Computed values

DFT (LDA) gives AsTe in C2/c (at 3 GPa) a DOS near EF (about ±0.4 eV) of 0.280 states/eV per atom.

PET-MAD-S 1.6 (machine-learned potential) gives CdSiBr6 in R-3 an E_f of -0.84 eV/atom.

DFT (LDA) gives K5H4Br in R-3m, No. 166 a mean atomic volume of 22.6 Å^3/atom.

DFT-r2SCAN predicts that MgZn7S4Se4 in P3m1 has an E_f of -0.98 eV/atom.

r2SCAN+rVV10 gives Ga2CdS2Se2 in P1, No. 1 an average electron effective mass of 0.20 m₀.

DFT-r2SCAN gives Hg2Cd2MgSe5 in I-4m2, No. 119 (+1.6% (001) biaxial strain) a mean atomic volume of 28.8 Å^3/atom.

DFT-PBEsol gives Mn2Fe3Al4 in P-3m1 (at 4 GPa) a DOS near EF (about ±0.2 eV) of 0.861 states/eV per atom, a spin polarization near the Fermi level of -26.00 % and a largest single-site spin moment (m_max) of 1.631 μ_B.

DFT-PBEsol predicts that Zn6PbTe7 in R3m, No. 160 (at the lattice parameters of CdZn6Te7) has an average electron effective mass of 0.77 m₀.

rVV10 predicts that C4H4I2 in P-1, No. 2 (remark: doubtful) has a hole effective mass mh* harmonically averaged over directions of 2.420 m₀.

DFT-r2SCAN gives HfMn2AsP in I4mm a DOS near EF (about ±0.4 eV) of 0.730 states/eV per atom and an energy relative to the P4/mmm ordering of -7.125 meV atom⁻¹.

DFT-PBEsol predicts that AlCoPt in C2/m, No. 12 has a mass per unit volume of 12.05 g/cm^3, a mean nearest-neighbour distance of 2.548 Å, an a-axis lattice constant of 8.025 Å, a b-axis lattice constant of 3.834 Å, a length of lattice vector c of 5.157 Å and a conventional unit cell angle β of 102.7 deg.

DFT-HSE06 gives Bi2CoLa4 in P2_1/m, No. 11 an E_f of -0.67 eV/atom.